Simulation summary

## Ta3Mn (P4/mmm), (110) surface plane, t_film = 6.6 Å
r2SCAN results
γ_surf: 2.99 J/m^2

## HCdOF (Pmn21), (100) surface, 12.1 Å film
r2SCAN+rVV10 results
γ_surf: 0.89 J/m^2

## TaNb2Mo3 (Cmmm), (010) surface plane, t_film = 6.9 Å
PBEsol results
γ_surf: 2.86 J/m^2

## NaMg2AlS4 (I-42m), (100) surface, 12.0 Å film
HISS results
remark: doubtful: it includes the strain energy of another functional's geometry
γ_surf: 0.80 J/m^2

## Ca2CdSb2 (Pnma), (010) surface plane, t_film = 6.9 Å
PBEsol results
γ_surf: 0.86 J/m^2

## SrZrPI (R3m), (11-20) surface plane, t_film = 6.0 Å
PET-MAD-S 1.6 (machine-learned potential) results
γ_surf: 0.61 J/m^2

## MoSi2-type Au2Al, (100) surface plane, t_film = 10.0 Å
HISS results
remark: doubtful: it includes the strain energy of another functional's geometry
γ_surf: 1.34 J/m^2

## Ta3MoSi2 (Fmm2), (110) surface, 6.5 Å film
HSE06 results
remark: doubtful: it includes the strain energy of another functional's geometry
γ_surf: 2.65 J/m^2

## Ni5Ge (C2/m), (100) surface plane, t_film = 7.4 Å
r2SCAN results
γ_surf: 2.32 J/m^2

## strontium metavanadate (C2/m), (110) surface plane, t_film = 10.0 Å
SevenNet-l3i5 (machine-learned potential) results
γ_surf: 0.41 J/m^2

## InGa4P4As (Cm), (010) surface, 3.9 Å film
r2SCAN results
γ_surf: 0.63 J/m^2

## Ba2NF (R-3m), (10-10) surface plane, t_film = 3.4 Å
PET-MAD-S 1.6 (machine-learned potential) results
γ_surf: 0.60 J/m^2

## half-Heusler ZrIrAs, (110) surface plane, t_film = 4.3 Å
PBEsol results
γ_surf: 1.84 J/m^2

## GdPtSi (I41md), (110) surface plane, t_film = 4.3 Å
PBEsol results
γ_surf: 1.81 J/m^2

## AgIn3 (P-6m2), (11-20) surface, 8.1 Å film
r2SCAN results
remark: doubtful: the cells may differ in a second way, such as a distortion that only some of them made, so their differences needn't come from the stated change
γ_surf: 0.34 J/m^2

## α-RuP4 (P21/c), (010) surface, 9.3 Å film
r2SCAN results
γ_surf: 1.90 J/m^2

## Ba2SrCa (P4mm), (110) surface, 6.8 Å film
HISS+SOC results
remark: doubtful: it includes the strain energy of another functional's geometry
γ_surf: 0.35 J/m^2

## Cs4CaF5 (I4/m), (001) surface plane, t_film = 9.0 Å
HSEsol results
remark: doubtful: it includes the strain energy of another functional's geometry
γ_surf: 0.20 J/m^2

## strontium tellurate (C2/c), (001) surface plane, t_film = 6.2 Å
PBEsol results
γ_surf: 0.84 J/m^2

## CoPt3Ni3 (Imm2), (010) surface plane, t_film = 5.4 Å
SevenNet-0 (machine-learned potential) results
γ_surf: 2.01 J/m^2

## CsRbOsO4 (I-4), (100) surface, 6.6 Å film
PBEsol results
γ_surf: 0.14 J/m^2

## AuAlS2 (P2/c), (110) surface plane, t_film = 12.6 Å
HSE06 results
γ_surf: 0.58 J/m^2

## Y2CuAl3 (Cm), (010) surface plane, t_film = 8.9 Å
PBEsol results
γ_surf: 1.47 J/m^2

## SnGeSSe (Pmmn), (100) surface, 6.0 Å film
r2SCAN results
remark: doubtful: it includes the strain energy of another functional's geometry
γ_surf: 0.49 J/m^2

## Ti4CuGaN2 (P-6m2), (11-20) surface, 5.9 Å film
PBEsol results
γ_surf: 2.24 J/m^2

## ScHfCo2 (P4/mmm), (110) surface plane, t_film = 8.8 Å
r2SCAN results
γ_surf: 2.13 J/m^2

## Ti3Ge (Cmcm), (001) surface plane, t_film = 9.1 Å
HSE12s results
remark: doubtful: it includes the strain energy of another functional's geometry
γ_surf: 2.19 J/m^2

## Pd2AuZn (Fm-3m), (110) surface plane, t_film = 11.0 Å
PBEsol results
γ_surf: 1.39 J/m^2

## BiInSe3 (Pnma), (010) surface, 6.1 Å film
r2SCAN results
γ_surf: 0.41 J/m^2

## Ba9In4 (I4/m), (101) surface plane, t_film = 10.8 Å
PET-OMAD-S (machine-learned potential) results
γ_surf: 0.27 J/m^2

## Sc4CP2 (Pbam), (010) surface plane, t_film = 15.5 Å
HSE06 results
remark: doubtful: it includes the strain energy of another functional's geometry
γ_surf: 1.67 J/m^2

## lead(IV) oxide (Pnma), (100) surface plane, t_film = 4.1 Å
r2SCAN results
γ_surf: 0.62 J/m^2